Calculated properties

AgIr (Cmmm, orthorhombic) was studied in DFT-LDA, where its DOS near E_F (about ±0.2 eV) equals 1.131 states/eV per atom and its average Fermi velocity equals 3.722 10⁵ m/s.

SnAl2PbO6 (Fm-3m, cubic) was studied in DFT (PBEsol), where its DOS near E_F (about ±0.2 eV) equals 0.455 states/eV per atom.

Within RPBE, In4Ag3Au (P3m1, trigonal) (+1.6% uniaxial strain parallel to [0001]) is found to have a DOS near E_F (about ±0.2 eV) of 0.303 states/eV per atom.

HfTi2CN2 (P3m1, trigonal) was studied in LDA (VWN), where its DOS near E_F (about ±0.2 eV) equals 0.356 states/eV per atom.

Re2YSiC (Cmcm, orthorhombic) was studied in optB86b-vdW, where its DOS near E_F (about ±0.2 eV) equals 0.451 states/eV per atom.

Within DFT (PBE), AlBiLa2O6 (P4/mmm, tetragonal) is found to have a DOS near E_F (about ±0.2 eV) of 0.373 states/eV per atom.

Within DFT (PBEsol), Ga2La (P6/mmm, hexagonal) (constrained to the LaCu2 lattice) is found to have a DOS near E_F (about ±0.2 eV) of 0.560 states/eV per atom, an average Fermi velocity of 4.563 10⁵ m/s, a direction-averaged Drude plasma frequency of 4.218 eV, an in-plane Drude plasma frequency of 3.892 eV, a bare c-axis plasma frequency ω_p,c of 4.804 eV and a ρ_0λ averaged over transport directions of 14.70 10⁻¹⁶ Ω m².

PdPtFe6 (P4/mmm, tetragonal) was studied in DFT (PBEsol), where its DOS near E_F (about ±0.2 eV) equals 1.133 states/eV per atom, its spin polarisation near the Fermi level equals -51.84 % and its maximum local spin moment equals 2.656 μ_B.

Within LAK, FeCo (P-6m2, hexagonal) (+2% uniaxial strain parallel to [0001]) (remark: doubtful) is found to have a DOS near E_F (about ±0.2 eV) of 1.786 states/eV per atom and an average Fermi velocity of 2.519 10⁵ m/s.

Within PBE+D3(BJ), ordered ZrS1.5Se0.5 (P3m1, trigonal) (constrained to the Mo2S3Se lattice) is found to have a DOS near E_F (about ±0.2 eV) of 0.539 states/eV per atom.

Within PBE+U, TaBaO3 (Pm-3m, cubic) is found to have a DOS near E_F (about ±0.2 eV) of 0.243 states/eV per atom.

A 2D sheet of PtSTe was studied in DFT (PBEsol) (remark: doubtful), where its DOS near E_F (about ±0.2 eV) equals 0.986 states/eV per atom.